Simulation summary

When AgAlMg₂S₄ (I4̄2m) is calculated with r2SCAN, the lowest zone-centre optic mode frequency (negative when imaginary) is 64.04 1/cm and the phonon thermal conductivity along the c-axis at 300 K is 4.029 W/m-K.
When BaRuP (P4/nmm) is calculated with PBEsol, the lowest zone-centre optic mode frequency (negative when imaginary) is 62.31 1/cm.
When NiV (P2₁/m) is calculated with HSE06, the lowest zone-centre optic mode frequency (negative when imaginary) is 126.2 1/cm.
We ran PBEsol on NiAs-type scandium monotelluride and found that its lowest zone-centre optic mode frequency (negative when imaginary) is 120.0 1/cm.
When PbSiSn₈ (I4̄) (in the Sn₈GeSi lattice) is calculated with PBEsol, the lowest zone-centre optic mode frequency (negative when imaginary) is 38.75 1/cm.
When rock-salt GaTe (Fm-3m) (-1% uniaxial strain along [111]) is calculated with PBEsol, the lowest zone-centre optic mode frequency (negative when imaginary) is 89.31 1/cm.
We ran PBEsol on ordered Cd₀.₇₅Zn₀.₂₅Se₀.₇₅Te₀.₂₅ (Cm) (under 4.5 GPa pressure) and found that its lowest zone-centre optic mode frequency (negative when imaginary) is 13.09 1/cm.
When Ga2B2P3Sb (R3m) (on the lattice of Al2B2P3Sb) is calculated with r2SCAN, the lowest zone-centre optic mode frequency (negative when imaginary) is 73.25 1/cm.